one Pt atom adsorbed on the Cu(110) slab with an applied equibiaxial tensile strain of 3% by r2SCAN+rVV10 (remark: the adatom is metastable, as it's lower once it enters or rearranges the surface) → nearest-neighbor Cu distance at the lowest-energy site 2.42 Å, adatom z coordinate at its ground-state site, with the clean surface's topmost atom at z = 0 1.18 Å, q_Bader at the most stable adsorption site -0.61 e, magnitude of the adatom's Hirshfeld magnetic moment (spin only) at the lowest-energy site 0.00 μB